Calculated properties

a free-standing (001) film of 6 cation layers cut from polar orthorhombic (Pca21) Hf0.5Zr0.5O2 (polar axis c, Hf and Zr in alternate planes, 1×2 cell, with 2 × (OH⁻ added on the positive face and H⁺ added on the negative face), doped with 2 La for Hf and 1 O vacancy per 53 Å² cell, dopants in the outermost cation layer at the polarization's negative face) was studied in r2SCAN on r2SCAN+rVV10 geometries (remark: the same calculation in r2SCAN+rVV10 missed its lab check; includes a rearrangement of a face with the dopants in the middle), where its E$_{seg}$(La) relative to mid-slab sites (negative if the segregated site is preferred) equals -0.889 eV per La.